First-principles data

Within hybrid DFT (HSE06), the F interstitial in paratellurite (TeO2) is found to have a closest fluorine–tellurium distance, charge state +1 of 1.84 Å and a closest fluorine–tellurium distance, charge state -1 of 2.25 Å.